{"formula": "am-Ga2O3", "case": "Ga atom (bonded to 4 O; 3.07 Å from the defect) at an O vacancy (charge 0; the missing O was bonded to 3 Ga; nearest metals Ga at 1.7 Å, Ga at 1.9 Å, Ga at 3.1 Å, Ga at 3.2 Å and Ga at 3.7 Å)", "xc": "LAK on r2SCAN geometries", "remark": "such values missed their lab check; a learned potential made the glass; includes a lasting rearrangement of the glass", "quadrupole coupling C_Q of ⁷¹Ga [MHz]": -21.9}
{"formula": "amorphous phase of In-Ga-Zn-O with 1:2:1 cation stoichiometry", "case": "Ga atom (bonded to 4 O; 2.12 Å from the defect) at an O vacancy (charge +2; the missing O was bonded to 1 In and 2 Ga; nearest metals In at 1.8 Å, Ga at 2.1 Å, Ga at 2.9 Å, Zn at 3.2 Å and Ga at 3.3 Å)", "xc": "r2SCAN meta-GGA", "remark": "such values missed their lab check; a learned potential made the glass", "quadrupole coupling C_Q of ⁷¹Ga [MHz]": 22.1, "field-gradient asymmetry η": 0.30}
{"formula": "amorphous InGaZnO4 (cooled at 3 K/ps)", "case": "Ga atom (bonded to 4 O; 4.00 Å from the defect) at an O vacancy (charge 0; the missing O was bonded to 2 In, 1 Ga and 1 Zn; nearest metals Ga at 1.5 Å, Zn at 1.8 Å, In at 2.0 Å, In at 2.5 Å and Zn at 3.3 Å)", "xc": "LAK on r2SCAN geometries", "remark": "such values missed their lab check; a learned potential made the glass", "quadrupole coupling C_Q of ⁷¹Ga [MHz]": 12.6}
{"formula": "amorphous In-Ga-O with In:Ga = 3:1", "case": "Ga atom (bonded to 4 O; to 5 O without the defect; 2.44 Å from the defect) at an O vacancy holding one H (charge +1; as H on metal; the missing O was bonded to 1 In and 2 Ga; nearest metals Ga at 1.7 Å, In at 2.2 Å, Ga at 2.4 Å, Ga at 2.7 Å and Ga at 3.5 Å)", "xc": "HSE06 on r2SCAN geometries", "remark": "such values missed their lab check; a learned potential made the glass", "quadrupole coupling C_Q of ⁷¹Ga [MHz]": -20.8}
{"formula": "amorphous phase of In-Ga-Zn-O with 1:3:2 cation stoichiometry", "case": "Ga atom (bonded to 4 O; 3.91 Å from the defect) at interstitial H (charge -1; as a hydroxyl; nearest metals Zn at 2.5 Å, In at 2.7 Å, Ga at 2.8 Å, In at 2.8 Å and In at 3.0 Å)", "xc": "LAK on r2SCAN geometries", "remark": "such values missed their lab check; a learned potential made the glass; metals trap two of the electrons, and in HSE06 such forms are almost never as stable as charge +1; includes a lasting rearrangement of the glass", "quadrupole coupling C_Q of ⁷¹Ga [MHz]": 26.3}
{"formula": "amorphous In-Ga-O with In:Ga = 1:2", "case": "Ga atom (bonded to 4 O; to 5 O without the defect; 2.73 Å from the defect) at interstitial H (charge +1; as a hydroxyl; nearest metals Ga at 2.5 Å, Ga at 2.5 Å, Ga at 2.7 Å, Ga at 3.3 Å and Ga at 3.5 Å)", "xc": "LAK on r2SCAN geometries", "remark": "such values missed their lab check; a learned potential made the glass", "quadrupole coupling C_Q of ⁷¹Ga [MHz]": -21.3}
{"formula": "amorphous In-Ga-Zn oxide (In:Ga:Zn = 1:4:1)", "case": "Ga atom (bonded to 4 O at 1.84 to 1.89 Å) (the lower in coupling of 2 such), defect-free, quenched sample 2", "xc": "HSE06 on r2SCAN geometries", "remark": "such values missed their lab check; a learned potential made the glass", "quadrupole coupling C_Q of ⁷¹Ga [MHz]": -18.5}
{"formula": "amorphous In-Ga-O with In:Ga = 1:1", "case": "Ga atom (bonded to 4 O; 2.85 Å from the defect) at an O vacancy holding one H (charge +1; as H on metal; the missing O was bonded to 2 In and 1 Ga; nearest metals In at 1.8 Å, In at 2.0 Å, Ga at 2.8 Å, In at 3.6 Å and Ga at 3.7 Å)", "xc": "r2SCAN meta-GGA", "remark": "such values missed their lab check; a learned potential made the glass; includes a lasting rearrangement of the glass", "quadrupole coupling C_Q of ⁷¹Ga [MHz]": -18.6, "field-gradient asymmetry η": 0.68}
{"formula": "amorphous phase of In-Ga-Zn-O with 3:1:2 cation stoichiometry", "case": "Ga atom (bonded to 4 O at 1.83 to 1.90 Å) (the lower in coupling of 2 such), defect-free, melt-quenched sample 7", "xc": "r2SCAN with semicore states", "remark": "such values missed their lab check; a learned potential made the glass", "quadrupole coupling C_Q of ⁷¹Ga [MHz]": 13.6}
{"formula": "amorphous In-Ga-Zn oxide (In:Ga:Zn = 2:1:1)", "case": "Ga atom (bonded to 4 O at 1.80 to 1.91 Å) (the lower in coupling of 2 such), defect-free, quenched sample 1", "xc": "r2SCAN meta-GGA", "remark": "such values missed their lab check; a learned potential made the glass", "quadrupole coupling C_Q of ⁷¹Ga [MHz]": 16.2, "field-gradient asymmetry η": 0.57}
{"formula": "amorphous Ga-Zn-O with Ga:Zn = 1:1", "case": "Ga atom (bonded to 4 O; 3.09 Å from the defect) at an O vacancy (charge 0; the missing O was bonded to 1 Ga and 2 Zn; nearest metals Ga at 1.4 Å, Zn at 1.6 Å, Zn at 2.2 Å, Ga at 3.1 Å and Ga at 3.5 Å)", "xc": "r2SCAN meta-GGA", "remark": "such values missed their lab check; a learned potential made the glass", "quadrupole coupling C_Q of ⁷¹Ga [MHz]": 17.2, "field-gradient asymmetry η": 0.29}
{"formula": "amorphous phase of In-Ga-Zn-O with 2:3:1 cation stoichiometry", "case": "Ga atom (bonded to 4 O; 3.84 Å from the defect) at an O vacancy holding one H (charge -1; as H on metal; the missing O was bonded to 2 In, 1 Ga and 1 Zn; nearest metals In at 1.5 Å, In at 1.8 Å, In at 2.6 Å, In at 2.8 Å and Ga at 3.4 Å)", "xc": "HSE06 on r2SCAN geometries", "remark": "such values missed their lab check; a learned potential made the glass; metals trap two of the electrons, and in HSE06 such forms are almost never as stable as charge +1", "quadrupole coupling C_Q of ⁷¹Ga [MHz]": 20.0}
{"formula": "amorphous Ga-Zn-O with Ga:Zn = 2:1", "case": "Ga atom (with a share of the trapped electrons; neighbours O at 1.89, 1.95, 2.00 and 2.02 Å; nearest metal Ga at 2.57 Å; 1.74 Å from the defect) at an O vacancy (charge 0; the missing O was bonded to 3 Ga; nearest metals Ga at 1.6 Å, Ga at 1.7 Å, Ga at 2.4 Å, Ga at 2.8 Å and Zn at 3.1 Å)", "xc": "LAK on r2SCAN geometries", "remark": "such values missed their lab check; a learned potential made the glass; includes a lasting rearrangement of the glass", "quadrupole coupling C_Q of ⁷¹Ga [MHz]": 18.8, "field-gradient asymmetry η": 0.29}